We ran r2SCAN on Ba2SrFeSn2O9 (P3m1) (remark: doubtful: the cell and its end members may not have kept one structure) and found that its formation energy referenced to the P-3m1 phases of Sr3FeSn2O9 and Ba3FeSn2O9 is 2.289 meV per atom.